Simulation summary

HISS run on Mg₈SiSn₃ [Pm3̄m, No. 221], (111) face, film thickness 7.7 Å finished: computed E_gap = 1.03 eV
r²SCAN run on SrZnAsF, film with its surfaces parallel to the (100) planes, ≈8 Å thick, As → Sb substitution at the outermost As sites finished: computed E_gap = 0.74 eV